{"compound": "(110)-oriented Cd2SeTe surface", "space_group": "I-42d, #122", "system": "d_slab = 8.9 Å", "method": "r2SCAN", "calculated minimum direct band gap [eV]": 1.783}